r2SCAN + T-matrix and Boltzmann transport predicts that a Ni interstitial defect (Ni_i) in c-In2O3 (charge +4, no free-carrier scattering, 1e20 defects/cm³) (remark: this method missed its lab check on dopants that give free carriers; the defect's scattering is probably a little low) has a phonon thermal conductivity at 300 K including only the defect's force-constant perturbation and not its mass of 7.93 W/(m K).